First-principles data

am-InGaZnO4, O atom (bonded to 1 Ga and 2 Zn; 3.19 Å from the defect) at interstitial H (charge +1; as a hydroxyl; nearest metals In at 2.6 Å, Ga at 2.7 Å, Zn at 2.7 Å, Zn at 2.8 Å and Ga at 3.0 Å)
functional: r2SCAN
remark: such values missed their lab check; a learned potential made the glass
quadrupole coupling C_Q of ¹⁷O: 3.92 MHz
field-gradient asymmetry η: 0.42